Simulation summary

hexagonal TaN (P6̄2m, no. 189), interstitial Br (Brᵢ) diffusion, kick-out configuration with Br in place of N at the energy minimum, transport along the fastest axis [001]
functional: PBEsol + harmonic transition-state theory on rescaled r²SCAN geometries and vibrations
remark: not checked against measurements; the small cell strains the interstitial, raising its energy; the small cell strains the saddle, raising its energy; one saddle of the network is mostly a move of host atoms, with an assumed prefactor; a lower path may have been missed; most of the impurity would be trapped at vacancies, so a measured diffusivity would be lower
log10 diffusivity (m²/s, T = 100 °C): -54.8
log10 diffusivity (m²/s, T = 400 °C): -33.1
log10 diffusivity (m²/s, T = 800 °C): -23.1
Arrhenius activation energy Ea of diffusion at 400 °C: 3.59 eV
log₁₀ of the diffusivity prefactor in m²/s at 400 °C: -6.2

substitutional C on an O site with added H near the amorphous Al₂O₃/amorphous InGa₃Zn₂O₈ interface, at a depth of 1.8 Å in amorphous InGa₃Zn₂O₈ from interface 1
functional: r2SCAN meta-GGA
remark: one site in one model; includes a wider rearrangement of the stack; an unsure charge correction; its depth differs with its charge; the passivant doesn't stay bonded at the defect; not checked against measurements
binding energy Eb referenced to an isolated H atom, positive for a bound state, for the Fermi level at the valence band maximum of amorphous InGa₃Zn₂O₈: 3.88 eV
energy released on binding a free H atom, with the Fermi level at mid-gap of amorphous InGa₃Zn₂O₈: 3.03 eV
binding energy of H relative to a free H atom (positive if bound), Fermi level at the CBM of amorphous InGa₃Zn₂O₈: 2.17 eV

Cu (Fm-3m), ordered alloy with As on 1 of 16 Cu sites, neutral Cu15As cell of symmetry Im-3m, in tension along [110], other stresses relaxed
functional: r2SCAN meta-GGA
true stress at 10% tensile strain: 4.28 GPa

reaction S(O)₂(OH)(OOH) + Ge(OH)(SiH₃)₃ → H₂SO₄ + Ge(OH)(SiH₃)₂(OSiH₃) in aqueous solution, in pure water, 1 M undissociated molecules, continuum solvation only
functional: ωB97M-V/C-PCM//B3LYP-D4
remark: checked against only a few measurements
ΔG of reaction (25 °C): -462.1 kJ/mol

the gas-phase ligand exchange Cu(acac)2 + AlI3 → Cu(acac)I + Al(acac)I2, acac: acetylacetonate
functional: ωB97M-V//ωB97X-D3(BJ)
remark: not checked against measurements
ΔrH(298 K): -144.5 kJ/mol
reaction Gibbs energy ΔrG at 100 °C and 1 bar: -148.1 kJ/mol
reaction Gibbs energy ΔrG at 200 °C and 1 bar: -149.1 kJ/mol
reaction Gibbs energy ΔrG at 300 °C and 1 bar: -149.9 kJ/mol
reaction Gibbs energy ΔrG at 400 °C and 1 bar: -150.8 kJ/mol

neutral Os atom interacting with a neutral Ir atom in vacuum, pair energy minus the sum of the isolated-atom energies, lowest state found
functional: scalar-relativistic PBE0
remark: not checked against measurements; lacks spin-orbit coupling, which matters here
interatomic potential at 1.1 Å: 180.5 eV
interatomic potential at 1.2 Å: 108.2 eV
interatomic potential at 1.3 Å: 63.70 eV
interatomic potential at 1.4 Å: 36.36 eV
interatomic potential at 1.5 Å: 19.66 eV
interatomic potential at 1.6 Å: 9.558 eV

amorphous In-Ga-Zn oxide (In:Ga:Zn = 1:2:1), O atom (bonded to 1 In and 2 Ga; 3.56 Å from the defect) at interstitial H (charge -1; as a hydroxyl; nearest metals Ga at 2.3 Å, Ga at 2.4 Å, In at 2.5 Å, Ga at 2.6 Å and In at 2.9 Å)
functional: r2SCAN meta-GGA
remark: such values missed their lab check; a learned potential made the glass; metals trap two of the electrons, and in HSE06 such forms are almost never as stable as charge +1; includes a lasting rearrangement of the glass
¹⁷O C_Q: 5.91 MHz
asymmetry parameter of the nuclear quadrupole interaction: 0.13

alpha-Al₂O₃, Pt atom occupying an Al lattice site (Pt_Al)
functional: HSE06 hybrid DFT
lower limit of the stable charge states: -5 e